{"compound": "InGaZnO4 (amorphous, quench rate = 270 K/ps)", "system": "In atom (with a share of the trapped electrons; neighbours O at 2.09, 2.23, 2.31 and 2.59 Å; nearest metal Zn at 2.50 Å; 4.33 Å from the defect) at interstitial H (charge -1; as a hydroxyl; nearest metals Ga at 2.5 Å, Zn at 2.6 Å, Ga at 2.6 Å, In at 2.8 Å and Ga at 3.0 Å)", "method": "HSE06 on r2SCAN geometries", "remark": "such values missed their lab check, which had only other elements; a learned potential made the glass; metals trap two of the electrons, and in HSE06 such forms are almost never as stable as charge +1; includes a lasting rearrangement of the glass", "quadrupole coupling C_Q of ¹¹⁵In [MHz]": -496, "field-gradient asymmetry η": 0.18}